Simulation summary

- baddeleyite (ZrO₂), Cl-on-O substitution adjacent to a missing O atom, charge 0, spin 1/2, on the O site with 3 Zr at a mean 2.09 Å and the O site with 3 Zr at a mean 2.09 Å, about C1 symmetry, nucleus: Zr with 6 O at 2.03 to 2.32 Å and 1 Cl at 2.47 Å, 4.59 Å from the atom with the most spin: HSE06 (remark: not checked against measurements) ⁹¹Zr quadrupole coupling constant C_Q -31.0 MHz, EFG asymmetry parameter η 0.68
- HfZrO₄ (space group #7), N-on-O substitution adjacent to a Si-on-Hf substitution, polar orthorhombic phase, Hf and Zr in alternate (001) planes, charge +2, spin 1/2, on the O site with 2 Hf and 2 Zr at a mean 2.19 Å, about C1 symmetry, nucleus: Zr with 6 O at 2.00 to 2.17 Å and 1 N at 2.39 Å, 2.39 Å from the atom with the most spin: DD-PBE0 on HSE06 geometries ⁹¹Zr quadrupole coupling constant C_Q 34.8 MHz, Voronoi atomic spin population ρ -0.005 electrons